Computed values

## orthorhombic MgO5Zr2 [Cmcm], hole transport
HSE06+SOC results
Seebeck coefficient at 300 K and a carrier concentration of 1e+18 cm⁻³: 668 μV K⁻¹
Seebeck coefficient at 300 K and a carrier concentration of 1e+19 cm⁻³: 470 μV K⁻¹
Seebeck coefficient at 300 K and a carrier concentration of 1e+20 cm⁻³: 275 μV K⁻¹
Seebeck coefficient at 300 K and a carrier concentration of 1e+21 cm⁻³: 109 μV K⁻¹

## SnTa3(PO4)6 [R3]
PBEsol+U results
single-crystal elastic constant C11: 140 GPa
single-crystal elastic constant C12: 33.2 GPa
single-crystal elastic constant C13: 48.3 GPa
single-crystal elastic constant C33: 65.7 GPa
single-crystal elastic constant C44: 44.3 GPa
single-crystal elastic constant C14: -9.5 GPa

## cubic Ba3O6W [Fm-3m], electrons as charge carriers
r²SCAN+SOC results
Seebeck coefficient at 600 K and a carrier concentration of 1e+18 cm⁻³: -657 μV K⁻¹
Seebeck coefficient at 600 K and a carrier concentration of 1e+19 cm⁻³: -459 μV K⁻¹
Seebeck coefficient at 600 K and a carrier concentration of 1e+20 cm⁻³: -265 μV K⁻¹
Seebeck coefficient at 600 K and a carrier concentration of 1e+21 cm⁻³: -102 μV K⁻¹

## AgCuZnSiTe4 [I-4], holes
HSE06+SOC results
maximum PF/τ at 300 K with a Seebeck coefficient of at least 100 μV/K in magnitude: 4.8 ×10¹⁰ W/(m K² s)
maximum PF/τ at 600 K with a Seebeck coefficient of at least 100 μV/K in magnitude: 18 ×10¹⁰ W/(m K² s)
maximum PF/τ at 900 K with a Seebeck coefficient of at least 100 μV/K in magnitude: 39 ×10¹⁰ W/(m K² s)

## orthorhombic P2W
r2SCAN results
ħΩ_p: 2.4 eV
root-mean-square Fermi velocity: 0.43 ×10⁶ m/s
total DOS at the Fermi level (both spins): 0.17 per eV per atom
λ: 0.19
transport EPC parameter: 0.19
phonon energy at which the cumulative transport electron-phonon coupling reaches half its total: 31 meV

## cubic ordered In0.875Al0.125Sb [F-43m]
r2SCAN results
single-axis r.m.s. amplitude of vibration of Al at 0 K: 5.6 pm
single-axis r.m.s. amplitude of vibration of Al at 300 K: 11.3 pm
single-axis r.m.s. amplitude of vibration of In at 0 K: 4.3 pm
single-axis r.m.s. amplitude of vibration of In at 300 K: 12.4 pm
single-axis r.m.s. amplitude of vibration of Sb at 0 K: 4.1 pm
single-axis r.m.s. amplitude of vibration of Sb at 300 K: 11.3 pm

## orthorhombic OSn [Pbcm], hole transport
r²SCAN+SOC results
Seebeck coefficient at 900 K and a carrier concentration of 1e+18 cm⁻³: 801 μV K⁻¹
Seebeck coefficient at 900 K and a carrier concentration of 1e+19 cm⁻³: 602 μV K⁻¹
Seebeck coefficient at 900 K and a carrier concentration of 1e+20 cm⁻³: 404 μV K⁻¹
Seebeck coefficient at 900 K and a carrier concentration of 1e+21 cm⁻³: 208 μV K⁻¹

## tetragonal MoO6Sc2 [P42/mnm]
r2SCAN results
maximum polar-mode LO frequency ω_LO: 789 cm-1

## orthorhombic GaO4Sb [Cmmm]
r2SCAN results
mean atomic volume: 10.8 A^3/atom

## rhombohedral As2SnTe4 [R-3m]
r²SCAN+rVV10 results
remark: has imaginary modes
phonon ω_min (imaginary modes negative): -51 cm-1
highest phonon frequency ω_max: 188 cm-1

## half-Heusler AuScSn, temperature: 300 K
r2SCAN results
50% thermal conductivity accumulation frequency at 100 nm grain size: 61 cm-1
90% thermal conductivity accumulation frequency at 100 nm grain size: 136 cm-1

## SrAs [P-62m]
r²SCAN and r²SCAN+rVV10 results
ε_s: 11.4